When an O atom (bonded to 4 In at 2.10 to 2.45 Å) in amorphous In-Ga oxide (In:Ga = 3:1) (defect-free, quenched sample 2) is calculated with HSE06 on r2SCAN geometries (remark: such values missed their lab check; a learned potential made the glass), the C_Q (e²qQ/h) of ¹⁷O is 4.68 MHz.